DFT results

Within r²SCAN+rVV10, RbAgPuBr6 [P-31c] is found to have an ab-plane effective electron mass of 15 m_e.
Within DFT (r2SCAN), BaCu₂O₂ [#141] is found to have an ab-plane effective electron mass of 0.30 m_e and a m_e* along c of 0.84 m_e.
Cl₈MnSr₂Tl [#10] was studied in r²SCAN+U+rVV10, where its electron effective mass m* along a direction tilted 7° from the reciprocal axis a* equals 11 m_e and its effective electron mass in the b direction equals 34 m_e.
Within DFT (r2SCAN), Cs₄EuF₁₂Mg₃ [#166] is found to have an ab-plane effective electron mass of 0.49 m_e and a m_e* along c of 0.44 m_e.
Within r²SCAN+rVV10, AgBr₄NaSr [#74] is found to have an effective electron mass in the b direction of 0.30 m_e, a m_e* along c of 0.36 m_e and an effective electron mass in the a direction of 0.38 m_e.
Within r²SCAN+rVV10, C₁₀H₂₀O₄ [#2] is found to have an electron effective mass m* along a direction tilted 2° from the reciprocal axis a* of 0.83 m_e and an effective electron mass along a direction 2° from [010] of 2.4 m_e.
Within r²SCAN+rVV10, CeGdH2Br4 [P-6m2] is found to have an ab-plane effective electron mass of 28 m_e.
Within r²SCAN+U, Na₂NiO₄Pb [#10] is found to have an effective electron mass at 10° to the a direction of 0.35 m_e, an effective electron mass in the b direction of 0.37 m_e and a conduction-band effective mass at 10° from the normal to the (001) plane of 0.44 m_e.